Computed values

A sheet of In2GaAlSe6 (+1.5% biaxial strain in its plane) was studied in revPBE+D3(BJ), where its EA equals 4.33 eV.

A nanosheet of GST124 (+2% uniaxial strain along the shortest lattice vector, other dimensions fixed) was studied in RPBE, where its EA equals 3.93 eV.

A nanosheet of GeSSe (cell parameters taken from SnSSe) was studied in GGA-PBEsol (remark: doubtful), where its EA equals 5.86 eV.

Within revPBE, a sheet of FeCl3 (remark: not the ground state) is found to have an EA of 6.60 eV.

A nanosheet of In₃Al₂GaO₆ was studied in HSE06@PBE (remark: doubtful), where its EA equals 4.07 eV.

A nanosheet of ordered WS₁.₅Se₀.₅ was studied in GGA-PBEsol (remark: doubtful), where its EA equals 3.53 eV.

Within GGA-PBE, a nanosheet of ZrTiSnSe₆ (+2.4% equibiaxial in-plane strain) is found to have an EA of 5.44 eV.

A sheet of GeS2 (+3% uniaxial strain in its plane, at right angles to a shortest lattice vector, other dimensions held) was studied in r²SCAN, where its EA equals 4.41 eV.

Within GGA-PBEsol, a nanosheet of HfSn₃Se₆S₂ (-1.5% equibiaxial in-plane strain) is found to have an EA of 5.71 eV.

Within GGA-PBEsol, a sheet of CdI2 is found to have an EA of 3.55 eV.

A nanosheet of Hf₂TiS₅Se (cell parameters taken from Hf₂ZrS₅Se) was studied in HSE, where its EA equals 5.20 eV.

Within GGA-PBEsol, a nanosheet of ZnGeBr₆ is found to have an EA of 5.34 eV.

Within HSE, a nanosheet of PbSnO₂ (in-plane uniaxial ε = +0.5%, ⊥ shortest lattice translation) is found to have an EA of 1.90 eV.

Within vdW-DF2, a nanosheet of SnSSe (in-plane uniaxial ε = -1.5%, ⊥ shortest lattice translation) (remark: doubtful) is found to have an EA of 6.18 eV.

Within LDA, a nanosheet of ZrSSe is found to have an EA of 5.39 eV.

A nanosheet of ordered Hf₀.₅Zr₀.₅S₂ was studied in HSE06@PBE, where its EA equals 4.80 eV.